First-principles data

[LAK on r2SCAN geometries] amorphous InGaZnO4, In atom (bonded to 5 O; 3.58 Å from the defect) at interstitial H (charge +1; as a hydroxyl; nearest metals Ga at 2.4 Å, Ga at 2.7 Å, Zn at 2.7 Å, Ga at 2.8 Å and Ga at 3.2 Å) (remark: such values missed their lab check, which had only other elements; a learned potential made the glass; includes a lasting rearrangement of the glass): C_Q (e²qQ/h) of ¹¹⁵In = -211 MHz